Simulation summary

monoclinic Cu₂NiLa₂ (C2/m, #12) by DFT (r2SCAN) => plasma frequency 2.92 eV, RMS Fermi velocity 3.63 ×10⁵ m/s, product of electrical resistivity ρ and carrier mean free path λ 22.1 ×10⁻¹⁶ Ω m², lowest free-carrier plasma energy 2.47 eV, largest principal plasma frequency 3.32 eV, ρλ along the most favorable axis 17.5 ×10⁻¹⁶ Ω m²
HfPdPtZn (I-4m2) by DFT (r2SCAN) => L* value 77, CIE 1976 a* coordinate 1, CIELAB b* (+ yellow, − blue) 0.00, C* (CIELAB color) 1
Bi2MnSnO6 (R3) by r2SCAN+U shifted to the HSE06 gap => refractive index in the long-wavelength limit 2.26, optical dielectric constant 5.11, n(589 nm) 2.35, birefringence in the long-wavelength limit 0.048, optical birefringence at 589 nm 0.063, Abbe's number 19
monoclinic RbHI (C2/m, #12) by r2SCAN+rVV10 => volume 38.2 Å³ per atom
LiGeBO4 (I-4) by DFT (r2SCAN) => ΔE(VB1–VB2) 0.03 eV
C4H8N10O6 (P-1) by r2SCAN+rVV10 => N 2p orbital occupancy per atom 3.0, mean energy of the filled nitrogen 2p states measured from the valence band edge -5.50 eV
cubic MoVTa₂ (Fm3̄m, #225) by DFT (r2SCAN) => V-site μ_spin magnitude (incl. SOC) 1.56 μB
Ca2AgIn5 (Cmcm) by DFT (r2SCAN) => volume 26.6 Å³ per atom
orthorhombic SnPd₅Sc₂ (Pbam, #55) by DFT (r2SCAN) => electronic density of states at the Fermi level N(E_F) 0.60 per eV per atom
CsKIn2I8 (R-3) by r2SCAN shifted to the HSE06 gap+SOC => direct absorption onset at α = 1 μm⁻¹ 3.22 eV, calculated excess of the optical onset over the energy gap 0.04 eV, direct absorption onset at α = 10 μm⁻¹ 3.57 eV, direct absorption coefficient at 589 nm 0.00 per μm, ideal solar conversion efficiency of a 0.5 micron thick PV cell without phonon-assisted absorption 2.7 %
triclinic VTi₂AlO₆ (P1, #1) by hybrid DFT (HSE06) => highest V on-site moment magnitude within atom-centered spheres 2.02 μB, highest Ti on-site moment magnitude within atom-centered spheres 0.62 μB
tetragonal Fe₂SrAsP (I4mm, #107) by DFT (r2SCAN) => largest spin magnetic moment in an atom-centered sphere 2.67 μB, E(best non-AM order) − E(best AM order) -216 meV per magnetic atom
orthorhombic La₃SbSe₆ (Cmc2₁, #36) by r2SCAN+rVV10 shifted to the HSE06 gap => calculated excess of the optical onset over the energy gap 0.07 eV, direct absorption onset at α = 10 μm⁻¹ 1.97 eV, direct absorption coefficient at 589 nm 10 per μm, ideal solar conversion efficiency of a 0.5 micron thick PV cell without phonon-assisted absorption 26.6 %
trigonal TcKCsF₆ (P3̄1c, #163) by DFT (r2SCAN) => mean Cs Bader volume 38.1 Å3, mean K Bader volume 20.1 Å3, mean Tc Bader volume 10.5 Å3, mean F Bader volume 17.3 Å3
monoclinic Pb₂Mg₂NaK₃ (Pm, #6) by DFT (r2SCAN) => calculated band-gap energy 0.00 eV
monoclinic NaGeVS₃ (P2₁/m, #11) by r2SCAN+rVV10 => formation energy -1.00 eV/atom